{"formula": "TiN(100) clean surface", "case": "reaction Si2Cl6 → SiCl3* + SiCl3* (dissociative adsorption; SiCl3 = trichlorosilyl), 1.16 nm² cell", "xc": "r2SCAN+rVV10", "Bader charge on the reacting Ti atom in the transition state [e]": 1.83, "Bader charge on the reacting N atom in the transition state [e]": -1.75}